With PBE, we obtain for the neutral V_Te defect in 2H-molybdenum ditelluride (P63/mmc) (24-atom supercell, Te-rich conditions) (remark: doubtful: it includes the strain energy of another functional's geometry) a formation energy of 2.58 eV. With PET-OMat-S (machine-learned potential), we obtain for the neutral V_S defect in orthorhombic ordered Mg0.25Zn0.75S0.5Se0.5 (Amm2) (32-site supercell, all Δμ = 0 relative to the elemental phases) a formation energy of 3.63 eV.